r2SCAN predicts that Co on the Si site at the (101) twin boundary in MnP-type NiSi (substituting on the most open Si site, one solute atom per 1.01 nm²) (remark: not checked against measurements; the solute relaxes over 1 Å off that site) has a solute segregation energy, referenced to a substitutional site in bulk NiSi (negative values favour segregation) of -0.07 eV.